Computed values

Within transition-state theory on optB88-vdW//r²SCAN+rVV10, the reaction [C2H5O]* + Ru(PhEt)(Et-chd) → [C2H5O]Ru(PhEt)* + Et-chd (Ru(PhEt)(Et-chd) = (1-ethyl-1,4-cyclohexadiene)(ethylbenzene)ruthenium) at a full inhibitor layer of ethanol (bound by EtOH → C2H5O* + ½ H2; 6.7 per nm²) on clean TiN (100) facet (1.78 nm² periodic slab, gas held at 10 Pa) (remark: not checked against measurements; from a constrained structure, not a true saddle; its electronic state is in doubt; with estimated vibrations) is found to have a Arrhenius activation energy of the reaction from the adsorbed state (250 °C) of 5.91 eV and a log10 of the rate constant of the reaction from the adsorbed state in s⁻¹ (250 °C) of -43.0.
The reaction Ge-H* + SiH2Cl2 → Ge-Cl* + SiH3Cl on H-covered Si0.5Ge0.5(100)-(2×1) in which both atoms of every dimer carry one H each (1.22 nm² of surface per supercell) was studied in ωB97M-V//r²SCAN+rVV10 with a CCSD(T) cluster correction (remark: not checked against measurements; one random arrangement of the alloy), where its reaction energy (from the separated reactants to the adsorbed products) equals -0.10 eV, its reaction energy (from the separated reactants to the separated products) equals 0.20 eV and its desorption energy of the gaseous product equals 0.30 eV.